DFT results

compound, symmetry, functional, result
NiMoP, P-62m, r²SCAN, ⟨V_Bader⟩(Mo) 13.1 Å^3; ⟨V_Bader⟩(Ni) 10.0 Å^3; ⟨V_Bader⟩(P) 13.3 Å^3
CaY2CBi, P4/mmm, r²SCAN, ⟨V_Bader⟩(Ca) 14.1 Å^3; ⟨V_Bader⟩(Y) 17.8 Å^3; ⟨V_Bader⟩(C) 21.3 Å^3; ⟨V_Bader⟩(Bi) 49.6 Å^3
NpCd3O6, R-3, r2SCAN+U, ⟨V_Bader⟩(Cd) 15.2 Å^3; ⟨V_Bader⟩(Np) 13.9 Å^3; ⟨V_Bader⟩(O) 14.1 Å^3
CdCaBaCl6, P-31c, r2SCAN+rVV10, ⟨V_Bader⟩(Ba) 28.2 Å^3; ⟨V_Bader⟩(Ca) 13.0 Å^3; ⟨V_Bader⟩(Cd) 15.8 Å^3; ⟨V_Bader⟩(Cl) 34.8 Å^3
ZnCu7Si2, I4/mmm, r²SCAN, ⟨V_Bader⟩(Cu) 12.9 Å^3; ⟨V_Bader⟩(Zn) 12.4 Å^3; ⟨V_Bader⟩(Si) 13.7 Å^3
Ta2V3Mo4, C2/m, r²SCAN, ⟨V_Bader⟩(Ta) 16.9 Å^3; ⟨V_Bader⟩(V) 11.6 Å^3; ⟨V_Bader⟩(Mo) 17.4 Å^3
MnS2C2N2, C2/m, r2SCAN+rVV10, ⟨V_Bader⟩(Mn) 11.3 Å^3; ⟨V_Bader⟩(C) 10.0 Å^3; ⟨V_Bader⟩(N) 18.8 Å^3; ⟨V_Bader⟩(S) 26.4 Å^3
ScTaNbO6, P42nm, r²SCAN, ⟨V_Bader⟩(Sc) 8.4 Å^3; ⟨V_Bader⟩(Ta) 9.0 Å^3; ⟨V_Bader⟩(Nb) 10.4 Å^3; ⟨V_Bader⟩(O) 13.2 Å^3
Sn3Y5C, P63/mcm, r²SCAN, ⟨V_Bader⟩(Y) 17.1 Å^3; ⟨V_Bader⟩(Sn) 41.0 Å^3; ⟨V_Bader⟩(C) 19.6 Å^3
Cs4Ge(P2S6)2, C2/c, r2SCAN+rVV10, ⟨V_Bader⟩(Cs) 37.6 Å^3; ⟨V_Bader⟩(Ge) 12.6 Å^3; ⟨V_Bader⟩(P) 10.7 Å^3; ⟨V_Bader⟩(S) 33.7 Å^3
CuNbTi2, P4/mmm, r²SCAN, ⟨V_Bader⟩(Ti) 12.0 Å^3; ⟨V_Bader⟩(Nb) 20.9 Å^3; ⟨V_Bader⟩(Cu) 18.7 Å^3
IrMgNaO4, Imma, r²SCAN, ⟨V_Bader⟩(Na) 8.7 Å^3; ⟨V_Bader⟩(Mg) 4.8 Å^3; ⟨V_Bader⟩(Ir) 12.2 Å^3; ⟨V_Bader⟩(O) 14.8 Å^3
Tm, R-3m, r²SCAN, ⟨V_Bader⟩(Tm) 30.1 Å^3
NbSrBa2O6, C2/m, r²SCAN, ⟨V_Bader⟩(Ba) 24.2 Å^3; ⟨V_Bader⟩(Sr) 15.8 Å^3; ⟨V_Bader⟩(Nb) 8.8 Å^3; ⟨V_Bader⟩(O) 15.2 Å^3
BiSc8Sb5, I-4, r²SCAN, ⟨V_Bader⟩(Sc) 13.2 Å^3; ⟨V_Bader⟩(Bi) 39.0 Å^3; ⟨V_Bader⟩(Sb) 38.0 Å^3
ZrInTlCl6, P-31c, r2SCAN+rVV10, ⟨V_Bader⟩(Tl) 33.1 Å^3; ⟨V_Bader⟩(In) 32.0 Å^3; ⟨V_Bader⟩(Zr) 11.7 Å^3; ⟨V_Bader⟩(Cl) 33.3 Å^3
YNaK2Cl6, P21/c, r2SCAN+rVV10, ⟨V_Bader⟩(K) 21.3 Å^3; ⟨V_Bader⟩(Na) 8.9 Å^3; ⟨V_Bader⟩(Y) 13.7 Å^3; ⟨V_Bader⟩(Cl) 34.7 Å^3
Mo6WV5, Immm, r²SCAN, ⟨V_Bader⟩(V) 10.7 Å^3; ⟨V_Bader⟩(W) 17.0 Å^3; ⟨V_Bader⟩(Mo) 17.3 Å^3
Ti2Pd2GaAl, P-6m2, r²SCAN, ⟨V_Bader⟩(Ti) 11.0 Å^3; ⟨V_Bader⟩(Pd) 22.7 Å^3; ⟨V_Bader⟩(Ga) 14.8 Å^3; ⟨V_Bader⟩(Al) 9.6 Å^3
YbClF, P4/nmm, r²SCAN, ⟨V_Bader⟩(Yb) 14.8 Å^3; ⟨V_Bader⟩(Cl) 24.9 Å^3; ⟨V_Bader⟩(F) 11.8 Å^3
Ru19La5P12, P-62m, r²SCAN, ⟨V_Bader⟩(La) 18.7 Å^3; ⟨V_Bader⟩(Ru) 15.6 Å^3; ⟨V_Bader⟩(P) 13.9 Å^3
Pd2YCa, P4/mmm, r²SCAN, ⟨V_Bader⟩(Ca) 14.1 Å^3; ⟨V_Bader⟩(Y) 15.1 Å^3; ⟨V_Bader⟩(Pd) 28.8 Å^3
SnIn2Rh2, P4/mbm, r²SCAN, ⟨V_Bader⟩(Rh) 19.1 Å^3; ⟨V_Bader⟩(In) 17.4 Å^3; ⟨V_Bader⟩(Sn) 20.4 Å^3
Al6Pt4Ca, P-6m2, r²SCAN, ⟨V_Bader⟩(Ca) 13.5 Å^3; ⟨V_Bader⟩(Pt) 32.4 Å^3; ⟨V_Bader⟩(Al) 6.8 Å^3
C20H26CuN4O8, P-1, r2SCAN+rVV10, ⟨V_Bader⟩(N) 11.5 Å^3; ⟨V_Bader⟩(H) 5.7 Å^3; ⟨V_Bader⟩(Cu) 10.9 Å^3; ⟨V_Bader⟩(C) 9.1 Å^3; ⟨V_Bader⟩(O) 16.3 Å^3
LaRbCs2Br6, P21/c, r2SCAN+rVV10, ⟨V_Bader⟩(Cs) 41.0 Å^3; ⟨V_Bader⟩(Rb) 28.4 Å^3; ⟨V_Bader⟩(La) 21.5 Å^3; ⟨V_Bader⟩(Br) 46.0 Å^3
TlCuTcF6, P312, r²SCAN, ⟨V_Bader⟩(Tl) 32.2 Å^3; ⟨V_Bader⟩(Cu) 12.7 Å^3; ⟨V_Bader⟩(Tc) 10.8 Å^3; ⟨V_Bader⟩(F) 15.7 Å^3
In4LaBa3, P4/mmm, r²SCAN, ⟨V_Bader⟩(Ba) 31.2 Å^3; ⟨V_Bader⟩(La) 27.2 Å^3; ⟨V_Bader⟩(In) 43.4 Å^3
AgYSeS, Cmm2, r²SCAN, ⟨V_Bader⟩(Ag) 20.6 Å^3; ⟨V_Bader⟩(Y) 14.7 Å^3; ⟨V_Bader⟩(Se) 30.1 Å^3; ⟨V_Bader⟩(S) 27.3 Å^3
BaRu2Sn2B, P4/mmm, r²SCAN, ⟨V_Bader⟩(Ba) 25.9 Å^3; ⟨V_Bader⟩(Ru) 18.5 Å^3; ⟨V_Bader⟩(Sn) 24.8 Å^3; ⟨V_Bader⟩(B) 10.4 Å^3
Ba2Ag3US6, C2/m, r2SCAN+rVV10, ⟨V_Bader⟩(Ag) 20.8 Å^3; ⟨V_Bader⟩(Ba) 26.4 Å^3; ⟨V_Bader⟩(U) 18.0 Å^3; ⟨V_Bader⟩(S) 26.0 Å^3
Ir3FeCe2Si4, P-4m2, r²SCAN, ⟨V_Bader⟩(Ce) 18.8 Å^3; ⟨V_Bader⟩(Fe) 13.1 Å^3; ⟨V_Bader⟩(Ir) 21.6 Å^3; ⟨V_Bader⟩(Si) 12.9 Å^3